r2SCAN+rVV10 predicts that a regular Si-O bond near the interface of SiO2 on Si0.75Ge0.25(001) strained to Si (0.6 Å into the Si0.75Ge0.25 from interface 1, total charge 0, reaction: Si-O + H2 → Si-H + H-O) (remark: one path at one site in one model; not checked against measurements) has an ETS − E(site⁰) − E(H2, gas) of 2.47 eV and an energy change from the isolated neutral site and gaseous H2 to the final state of 1.87 eV.
r2SCAN gives near-interface V_O, SiO2 on Si-strained Si0.5Ge0.5(001) (0.9 Å into the Si0.5Ge0.5 from interface 1, total charge 0, reaction: Si-Si + H2 → Si-H + H-Si) (remark: one path at one site in one model; not checked against measurements) an ETS − E(site⁰) − E(H2, gas) of 1.58 eV and an energy change from the isolated neutral site and gaseous H2 to the final state of -0.47 eV.
HSE06 predicts that V_O defect in the interface region of a-SiO2 on a-InGaZnO4, interface model 2 (6.4 Å into the amorphous InGaZnO4 from interface 2, total charge 0, reaction: the O vacancy + H2 → 2 H on its cations) (remark: one path at one site in one model; an end point may not be fully relaxed; more than one step, with one saddle converged; not checked against measurements) has an ETS − E(site⁰) − E(H2, gas) of 1.58 eV.
RPBE predicts that regular network Zn-O bond near the interface of a-InGaZn4O7 with an a-HfO2 overlayer (0.2 Å into the amorphous HfO2 from interface 1, total charge 0, reaction: Zn-O + H2 → Zn-H + H-O) (remark: one path at one site in one model; an end point may not be fully relaxed; not checked against measurements) has an ETS − E(site⁰) − E(H2, gas) of 2.76 eV and an energy change from the isolated neutral site and gaseous H2 to the final state of 1.76 eV.
r2SCAN+rVV10 gives O vacancy near the amorphous Al2O3/amorphous InGaZnO4 interface (2.4 Å into the amorphous InGaZnO4 from interface 1, total charge 0, reaction: the O vacancy + H2 → 2 H on its cations) (remark: one path at one site in one model; the H2 is bound to the site; may include a change elsewhere in the stack; not checked against measurements) an ETS − E(site⁰) − E(H2, gas) of 0.94 eV and an energy change from the isolated neutral site and gaseous H2 to the final state of -0.58 eV.
HSE06 predicts that a regular Al-O bond near the interface of amorphous Al2O3 on amorphous InGaZn4O7 (2.9 Å into the amorphous Al2O3 from interface 1, total charge 0, reaction: Al-O + H2 → Al-H + H-O) (remark: one path at one site in one model; not checked against measurements) has an ETS − E(site⁰) − E(H2, gas) of 1.37 eV and an energy change from the isolated neutral site and gaseous H2 to the final state of 1.17 eV.
HISS gives a regular Si-O bond near the interface of monoclinic HfO2(001) on amorphous SiO2 (0.6 Å into the amorphous SiO2 from interface 1, total charge 0, reaction: Si-O + H2 → Si-H + H-O) (remark: one path at one site in one model; the bonds that change differ from those named; may include a change elsewhere in the stack; more than one step, with one saddle converged; not checked against measurements) an ETS − E(site⁰) − E(H2, gas) of 2.37 eV.
HISS predicts that a regular Si-O bond near the interface of SiO2 on Si(001) (0.7 Å into the amorphous SiO2 from interface 1, total charge 0, reaction: among the atoms of Si-O + H2, a step that breaks H-H and forms Si-H and O-H) (remark: one path at one site in one model; a more direct path may be much lower; not checked against measurements) has an ETS − E(site⁰) − E(H2, gas) of 2.71 eV.
r2SCAN predicts that an O vacancy near the interface of HfO2/SiO2 on Si(001) (1.1 Å into the amorphous HfO2 from interface 2, the first interface of SiO2 with HfO2, total charge 0, reaction: the O vacancy + H2 → 2 H on its cations) (remark: one path at one site in one model; the H2 is bound to the site; a doubtful saddle; no saddle lies above both ends; not checked against measurements) has an ETS − E(site⁰) − E(H2, gas) of 0.70 eV.
HISS predicts that a regular B-N bond near the interface of h-BN on monolayer MoS2 (1.8 Å into the h-BN from interface 1, total charge 0, reaction: among the atoms of B-N + H2, a step that breaks H-H and forms B-H and N-H) (remark: one path at one site in one model; a more direct path may be much lower; an end point may not be fully relaxed; may include a change elsewhere in the stack; not checked against measurements) has an ETS − E(site⁰) − E(H2, gas) of 2.82 eV.
r2SCAN+rVV10 predicts that an O vacancy near the interface between amorphous Al2O3 and bixbyite In2O3(001), Al2O3 on top (0.1 Å into the bixbyite In2O3 from interface 2, total charge 0, reaction: the O vacancy + H2 → 2 H on its cations) (remark: one path at one site in one model; may include a change elsewhere in the stack; more than one step, with one saddle converged; not checked against measurements) has an ETS − E(site⁰) − E(H2, gas) of 1.71 eV.
r2SCAN+rVV10 gives regular network Hf-O bond near the interface of a-In3GaZn2O8 with an a-HfO2 overlayer (1.7 Å into the amorphous HfO2 from interface 1, total charge 0, reaction: among the atoms of Hf-O + H2, a step that breaks Zn-O and H-H and forms In-H, Zn-O and O-H) (remark: one path at one site in one model; a more direct path may be much lower; not checked against measurements) an ETS − E(site⁰) − E(H2, gas) of 0.46 eV.
HSE06 gives a regular Ga-O bond near the interface of amorphous HfO2 on amorphous InGa3Zn2O8 (1.6 Å into the amorphous InGa3Zn2O8 from interface 2, total charge 0, reaction: among the atoms of Ga-O + H2, a step that breaks Ga-O, In-O, In-O, Hf-O, Hf-H and H-H and forms In-H, O-Hf and O-H) (remark: one path at one site in one model; a more direct path may be much lower; not checked against measurements) an ETS − E(site⁰) − E(H2, gas) of 1.99 eV.
HISS gives an O vacancy near the interface of orthorhombic Hf0.5Zr0.5O2(100) on amorphous SiO2 (0.3 Å into the orthorhombic Hf0.5Zr0.5O2 from interface 1, total charge 0, reaction: the O vacancy + H2 → 2 H on its cations) (remark: one path at one site in one model; the bonds that change differ from those named; not checked against measurements) an ETS − E(site⁰) − E(H2, gas) of 1.45 eV and an energy change from the isolated neutral site and gaseous H2 to the final state of -0.39 eV.
r2SCAN+rVV10 predicts that O vacancy near the amorphous HfO2/amorphous InGaZnO4 interface (0.1 Å into the amorphous InGaZnO4 from interface 2, total charge 0, reaction: the O vacancy + H2 → 2 H on its cations) (remark: one path at one site in one model; not checked against measurements) has an ETS − E(site⁰) − E(H2, gas) of 0.67 eV and an energy change from the isolated neutral site and gaseous H2 to the final state of 0.27 eV.